DFT results

r²SCAN gives the complex formed by the oxygen interstitial and the oxygen interstitial in beta-silicon nitride in No. 176 (charge -1, C1 symmetry, atom: the defect's N, with 1 N and 2 Si as neighbours) a largest wavenumber from the one-atom partial Hessian (rest of the lattice frozen) of 1018 cm^-1, a middle principal Einstein frequency of the atom with the rest of the lattice held fixed of 639 cm^-1 and a lowest principal Einstein frequency of the atom with the rest of the lattice held fixed of 442 cm^-1.
HSE06 (relaxed in HSE06) predicts that F_O in a-InGaZnO4 (cooling rate 270 K/ps) (O site, original bond lengths Ga–O 1.83 Å, Zn–O 2.02 Å, In–O 2.14 and 2.21 Å, EF at the CBM, referenced to ½F2 and ½O2) (remark: a learned potential made the glass; not checked against measurements; one site in one model) has a ΔEf (charge +1) of -0.11 eV.
PBEsol ΔSCF on r2SCAN+rVV10 geometries predicts that a Si atom (bonded to N and 3 C; one of 2 alike) of intact adsorbed SiMe3(NHSiMe3) on hydroxylated monoclinic ZrO2(-111), with 4.5 bridging OH per nm² (coverage 0.75 per nm²) (remark: not checked against measurements; a bond of the surface opens) has a core-level Si 2p3/2 binding-energy shift (relative to Si bonded to N and 3 C in gaseous SiMe3(NHSiMe3)) of -0.32 eV.
r2SCAN ΔSCF on r2SCAN+rVV10 geometries gives a surface Ru atom (bonded to H, 6 Al and 4 Ru, and to C of the adsorbate; 0.1 Å above the adsorbate-free surface's top heavy atom) beside reacted SiMe3F (split into C2H6FSi (on Ru) and CH3 (on Ru)) on bare (110) face of RuAl (adsorbed at a surface density of 1.00 × 10¹⁴ per cm²) (remark: its lab check passed, but had no case like this; its calibration, in a metal, may not carry over; other products may be lower) a Ru 3d5/2 binding energy (referenced to the Fermi level, calibrated to one measured line) of 278.85 eV.
ωB97X-D3(BJ) gives the gas-phase ligand exchange Cu(dmap)2 + AlH3 → CuH(dmap) + AlH2(dmap) (dmap: 1-dimethylamino-2-propoxide) a length of the reacting Cu–O bond in the first reactant of 1.88 Å, a Cu-O Mayer BO (reacting bond, reactant 1) of 1.17, a q(Cu) (Hirshfeld, reactant 1) of 0.57 e, a reacting Al-H bond distance in reactant 2 of 1.59 Å, a Mayer bond order (MBO) of the reactive Al–H bond in the second reactant of 0.95 and a q_Hirshfeld(Al) in reactant 2 of 0.49 e.
harmonic transition-state theory on optB88-vdW//rev-vdW-DF2 gives CCHCHCHC* → CCHCHCC* + H* on Ir(211) (remark: the same calculation in rev-vdW-DF2 missed its lab check on barriers) a base-10 logarithm of the forward reaction rate constant in s⁻¹ at 200 °C of 4.4, a base-10 logarithm of the forward reaction rate constant in s⁻¹ at 300 °C of 6.0, a base-10 logarithm of the forward reaction rate constant in s⁻¹ at 400 °C of 7.1 and a base-10 logarithm of the per-site reverse rate constant in s⁻¹ at 300 °C and unit coverages of 5.9.
r2SCAN+rVV10 predicts that the reaction Al* + CH3COOH(g) → Al(CH3COO)* + H* (on O) at a top Al atom (originally bonded to 3 O) on a-Al2O3 surface, no adsorbates (cell area 1.11 nm²) (remark: not checked against measurements; one patch of a glass that a learned potential made) has a ΔE_uptake of the ligand of -2.88 eV.
r2SCAN+rVV10//rev-vdW-DF2 gives C2H2 adsorbed on Cu(111) (remark: the same calculation in rev-vdW-DF2 missed its lab check on binding energies) a Gibbs adsorption energy within the harmonic approximation at 200 °C and 10 Pa of -0.68 eV, a Gibbs adsorption energy within the harmonic approximation at 300 °C and 10 Pa of -0.43 eV and a Gibbs adsorption energy within the harmonic approximation at 400 °C and 10 Pa of -0.18 eV.
r2SCAN+rVV10 gives iPrOH adsorbed on bare Ge(100), with buckled dimers (p(2×2)) (coverage 0.78 × 10¹⁴ cm⁻², molecular state) (remark: this method missed its lab check) a binding energy to the surface (negative if bound) of -1.06 eV.
PBEsol ΔSCF on HSE06 geometries predicts that a Si atom (bonded to 4 N at 1.70 to 1.78 Å; 3.1 Å from the defect's centre; 1.6 Å into the amorphous Si3N4 from the interface) at interstitial H (charge +1; 1.5 Å into the amorphous Si3N4 from the interface) in a stack of Si3N4 on Si(001) (remark: atoms' shifts narrowly missed their lab check; one small model of the interface; the frozen core made Si's shifts 12% too large in test molecules; includes this model's interface dipole) has a silicon 2p core-electron binding energy relative to its average inside the Si with the defect absent of 2.53 eV, an initial-state contribution to the Si 2p core-level shift relative to the mean line position inside the defect-free Si of 1.45 eV and a final-state contribution to the Si 2p core-level shift relative to the mean line inside defect-free Si of 1.08 eV.
RPBE + transition-state theory with r2SCAN vibrations predicts that the palladium self-interstitial in PdSi (palladium monosilicide) in No. 62 (remark: the same calculation in r2SCAN missed its lab check on diffusion in compounds) has a log10 Dd ∥ c (defect diffusivity in cm²/s, T = 300 °C) of -13.7.
transition-state theory on rev-vdW-DF2//r2SCAN+rVV10 gives tetrakis(dimethylamido)hafnium adsorbed on a full inhibitor layer of butylphosphonic acid (bound by BuPO3H2 → PC4H10O3* + ½ H2; 5.6 per nm²) on bare (100) face of TiN (A = 1.78 nm², P = 10 Pa) (remark: not checked against measurements; its electronic state is in doubt; with estimated vibrations) a log10 θeq of the intact molecule at 250 °C, neglecting reactions of -11.5.
RPBE//rev-vdW-DF2 gives the elementary step *SiH4 + *F → *SiH3 + *HF on the Si-terminated (011) surface of PtSi (b < a < c setting) (remark: not checked against measurements) a surface reaction energy ΔE, each adsorbate in its own cell of 0.85 eV.
RPBE//r2SCAN+rVV10 predicts that the reaction O-H* + SiMe3Cl + NMe3 → O-SiMe3* + NMe3·HCl (first ligand exchange) on α-cristobalite SiO2(101) surface with a single-silanol density of 4.9 nm⁻² (surface supercell of 1.63 nm²) (remark: not checked against measurements) has a coadsorption energy Eco-ads of both molecules before they react, negative if bound of -0.20 eV, an energy of the separated products relative to the separated reactants of -0.34 eV, an E_rxn at the most stable site found (separated products vs. separated reactants) of -0.31 eV, a ΔE_rxn from the separated reactants to the adsorbed products, prior to desorption of 0.19 eV and a desorption energy of the gas-phase product of -0.53 eV.
HSE gives a silicon vacancy close to the Si(001)/HfO2 interface (site coordinated to 4 Si in the Si layer, 3.1 Å below its upper (001) interface with HfO2 (interface 1)) (remark: one site in one model; includes a wider rearrangement of the stack; this method missed its lab check; includes rebonding) a ΔQ (0/-2) of 17.1 amu^½ Å.
PBEsol ΔSCF on r2SCAN+rVV10 geometries predicts that a surface Ru atom (bonded to O and 9 Ru, and to C of the adsorbate; 1.1 Å below the adsorbate-free surface's top heavy atom; one of 2 alike) beside intact adsorbed 3-hexyne on (2×2)-O_hcp/Ru(0001) at θ_O = 0.25 (adsorbed at a surface density of 0.99 × 10¹⁴ per cm²) (remark: its lab check passed, but had no case like this) has a Ru 3d5/2 binding energy (referenced to the Fermi level, calibrated to one measured line) of 280.09 eV and a Ru 3d5/2 binding energy shift relative to the substrate peak of 0.10 eV.